We ran r²SCAN on Ra₂GdNbO₆ (Fm3̄m) and found that its volume per atom is 15.9 Å^3/atom. We ran r²SCAN on Co₃InN (Pm3̄m) and found that its volume per atom is 11.2 Å^3/atom.